Task: estimate the r²SCAN on r²SCAN+rVV10 geometries result for 2H-MoS2 (P63/mmc) with Br on 2.08% of the S sites (7.7×10²⁰ cm⁻³) (bulk layered crystal, periodic array of neutral dopants, at the undoped r2SCAN+rVV10 lattice, site symmetry 3m, no spin-orbit coupling) (remark: not checked against measurements; another form is close in energy, and other methods may prefer it; its carriers are neither clearly free nor bound).
Answer: doping-induced conduction band edge shift ΔE_c for the lowest split level (majority spin) -0.278 eV, spectral weight of the lowest sublevel of the split conduction band edge (majority spin) 21 %, doping-induced conduction band edge shift ΔE_c for the second split level from the bottom (majority spin) -0.088 eV, majority-spin spectral weight of the second-lowest split conduction-band-edge level 16 %, doping shift of the third-lowest level of the split conduction-band edge in the majority-spin channel -0.042 eV and w_3 of the split conduction band minimum (majority spin) 29 %

Task: estimate the HSE06 on r²SCAN geometries result for β-Ga2O3 (C2/m) with substitutional P_Ga at a concentration of 3.2×10²¹ cm⁻³ (8.33% of Ga sites) (uncharged dopants in a regular array, each next to 4 oxygen atoms, r2SCAN lattice as before doping, mirror-only site symmetry, SOC ignored) (remark: not checked against measurements; another form is close in energy, and other methods may prefer it; the conduction band edge is ill-defined).
Answer: doping-induced shift of the lowest level of the split conduction band edge -2.424 eV, unfolding weight of the lowest-energy CBM sublevel 18 %, energy of the second-lowest split conduction-band-edge level in the doped crystal relative to the undoped edge 0.463 eV and unfolding weight of the second CBM sublevel in order of increasing energy 76 %

Task: estimate the LAK on r²SCAN geometries result for C2/m β-Ga2O3 with 8.33% V-for-Ga substitution (3.2×10²¹ dopants per cm³) (neutral dopant in a periodic supercell, site coordinated by 6 O, undoped r2SCAN lattice parameters, without SOC) (remark: not checked against measurements).
Answer: doping-induced conduction band edge shift ΔE_c for the lowest split level (majority spin) 0.206 eV, spectral weight of the lowest sublevel of the split conduction band edge (majority spin) 88 %, doping-induced conduction band edge shift ΔE_c for the second split level from the bottom (majority spin) 0.391 eV and majority-spin spectral weight of the second-lowest split conduction-band-edge level 8 %

Q: What does LAK on r²SCAN geometries give for AlSb (F-43m) with C replacing 3.12% of the Sb atoms (5.4×10²⁰ cm⁻³) (neutral dopants in a periodic supercell, lattice constants fixed at the undoped r2SCAN+rVV10 values, without SOC) (remark: not checked against measurements; the conduction band edge is ill-defined)?
A: The doping-induced shift of the lowest level of the split conduction band edge is -0.031 eV, the unfolding weight of the lowest-energy CBM sublevel is 51 %, the energy of the second-lowest split conduction-band-edge level in the doped crystal relative to the undoped edge is 0.088 eV and the unfolding weight of the second CBM sublevel in order of increasing energy is 43 %.